Calculations on a neutral Be-site vacancy (VBe) in BeZnSe2 (P3m1) (supercell of 36 atoms) with PW91 (remark: doubtful: the moment doesn't fit the electron count, so bands are partly filled on this k-mesh) yield a total spin magnetic moment of the cell of 0.520 Bohr magnetons and a largest single-site spin moment (m_max) of 0.051 Bohr magnetons.
With rVV10, we obtain for a neutral W-site vacancy (VW) (next to 6 Te) in WSTe (P-6m2) (supercell of 36 atoms) (remark: doubtful) a total spin magnetic moment of the cell of 0.337 Bohr magnetons and a largest single-site spin moment (m_max) of 0.025 Bohr magnetons.
Calculations on a neutral Ba-site vacancy (VBa) in cubic barium difluoride (Fm-3m) (supercell of 24 atoms) with DFT-PBE (remark: doubtful) yield a total spin magnetic moment of the cell of 2 Bohr magnetons.
Calculations on Sb at the Si position (SbSi) (site 2 of 2) in GeSi2N4 (Cc) (1 in every 8 substituted) with DFT-PBEsol (remark: doubtful) yield a total spin magnetic moment of the cell of 0.483 Bohr magnetons and a largest single-site spin moment (m_max) of 0.092 Bohr magnetons.
Calculations on P at the Se position (PSe) (site 5 of 5) in ordered Cd0.2Zn0.8Se (Cm) (1 in every 15 substituted) with DFT-r2SCAN (remark: doubtful: the moment doesn't fit the electron count, so bands are partly filled on this k-mesh) yield a total spin magnetic moment of the cell of 0.558 Bohr magnetons and a largest single-site spin moment (m_max) of 0.123 Bohr magnetons.
Calculations on Si at the Ga position (SiGa) (site 5 of 8) in ordered GaSe0.625S0.375 (P3m1) (dopant: Si, 4.17%) with r²SCAN+D3(BJ) (remark: doubtful) yield a total spin magnetic moment of the cell of 0.000 Bohr magnetons and a largest single-site spin moment (m_max) of 0.000 Bohr magnetons.
Calculations on a neutral S-site vacancy (VS) (next to 2 Hf and 1 Ti) in ordered Hf0.5Zr0.25Ti0.25S2 (P2/m) (supercell of 24 atoms) with PBE+D3(BJ) (remark: doubtful: the moment doesn't fit the electron count, so bands are partly filled on this k-mesh) yield a total spin magnetic moment of the cell of 1.347 Bohr magnetons and a largest single-site spin moment (m_max) of 0.489 Bohr magnetons.
Calculations on neutral H in an interstitial position (H_i) in NaSbSSe (R3m) (supercell of 28 atoms) with DFT-PBE (remark: doubtful) yield a total spin magnetic moment of the cell of 0.245 Bohr magnetons and a largest single-site spin moment (m_max) of 0.013 Bohr magnetons.
Calculations on a neutral Ge vacancy in zinc-blende SiGe (F-43m) (32-atom cell) with PW91 (remark: doubtful: the moment doesn't fit the electron count, so bands are partly filled on this k-mesh) yield a total spin magnetic moment of the cell of 0.663 Bohr magnetons and a largest single-site spin moment (m_max) of 0.038 Bohr magnetons.
Calculations on In at the Cd position (InCd) in ordered Cd0.25Zn0.75S (P3m1) (1 in every 4 substituted) with HSEsol (remark: doubtful) yield a total spin magnetic moment of the cell of 0.500 Bohr magnetons and a largest single-site spin moment (m_max) of 0.100 Bohr magnetons.
Calculations on a neutral Al-site vacancy (VAl) in aluminium nitride (supercell of 36 atoms) with r²SCAN+D3(BJ)-ATM yield a total spin magnetic moment of the cell of 3 Bohr magnetons and a largest single-site spin moment (m_max) of 0.477 Bohr magnetons.
With DFT-r2SCAN, we obtain for Ag at the Zn position (AgZn) (site 3 of 3) in ordered Mg0.375Zn0.625Te (Pmm2) (1 in every 10 substituted) (remark: doubtful) a total spin magnetic moment of the cell of 0.332 Bohr magnetons and a largest single-site spin moment (m_max) of 0.046 Bohr magnetons.